Q: What does HISS give for O on C's site with added H near the interface of nitrided SiO2 on the polar faces of 4H-SiC (4H-SiC (0001) Si-face/SiO2 after nitridation, interface 1, 3.3 Å into the 4H-SiC) (remark: one site in one model; a metastable level in HSE06; the same calculation in HSE06 missed its lab check)?
A: The thermodynamic charge-state transition energy (+3/+2) measured from the valence band top of 4H-SiC is 1.93 eV.